{"formula": "Ru₃Pt", "sg": "No. 44", "xc": "MACE-MPA-0 (machine-learned potential)", "mean atomic volume [Å³/atom]": 14.2}
{"formula": "VSiC₂", "sg": "No. 160", "xc": "DFT (PBEsol)", "lattice parameter a [Å]": 3.090, "cell length c [Å]": 15.79}
{"formula": "ordered Sn₀.₇₅Ge₀.₂₅O₂", "sg": "No. 10", "case": "In_Sn center (site 2 of 2), 1 in 6", "xc": "DFT (PBEsol)", "lattice parameter a [Å]": 4.691, "b [Å]": 3.156, "cell length c [Å]": 9.467, "doped-site bond distance d_avg, averaged over the 6 nearest neighbours [Å]": 2.130, "ΔV_atom/V_atom [%]": 1.575}
{"formula": "Zr₂SnPtSe₈", "case": "two-dimensional crystal", "xc": "SCAN", "ionization potential [eV]": 5.69}
{"formula": "ordered InP₀.₅As₀.₅", "sg": "No. 166", "xc": "PET-OMat-S (machine-learned potential)", "softest optical mode frequency at q = 0 (negative if unstable) [cm⁻¹]": 39.36}
{"formula": "ordered In₀.₅Al₀.₅N", "sg": "No. 33", "case": "(100) slab, 14.4 Å film", "experiment": "In0.5Al0.5N (alloy, wurtzite, P63mc): optical gap = 2.56 eV (film, sputtered on sapphire, degenerate n-type 10^20-10^21 cm-3, Burstein-Moss shifted)", "xc": "DFT (PBE)", "calculated Eg [eV]": 0.93}
{"formula": "ordered Sn₀.₅Si₀.₅O₂", "sg": "No. 65", "case": "(010) slab, 13.0 Å film", "xc": "RPBE", "remark": "doubtful: it includes the strain energy of another functional's geometry", "surface energy per unit area [J/m^2]": 0.84}
{"formula": "YScN₂", "sg": "No. 123", "case": "(110) slab, 7.1 Å film", "xc": "r2SCAN+rVV10", "remark": "doubtful: it includes the strain energy of another functional's geometry", "surface energy per unit area [J/m^2]": 1.32}
{"formula": "ordered PtGe₀.₅Si₀.₅", "sg": "No. 31", "case": "(100) slab, 3.6 Å film", "xc": "DFT (PBEsol)", "density of states N(E) averaged over approximately EF ± 0.2 eV [states/eV per atom]": 0.497}
{"formula": "CdZn₂Se₃", "sg": "No. 186", "case": "(10-10) slab, 3.5 Å film", "xc": "HSE06@PBE", "calculated Eg [eV]": 2.85}
{"formula": "HfZr3", "sg": "P63/mmc", "case": "W substituting for Hf, 1 in 6", "xc": "PET-OMat-S (machine-learned potential)", "ΔE_sub [eV]": 1.49}
{"formula": "ordered Mg₀.₅Cd₀.₂₅Zn₀.₂₅O", "sg": "No. 156", "case": "(11-20) slab, 8.4 Å film", "xc": "SCAN", "remark": "doubtful: it includes the strain energy of another functional's geometry", "surface energy per unit area [J/m^2]": 1.14}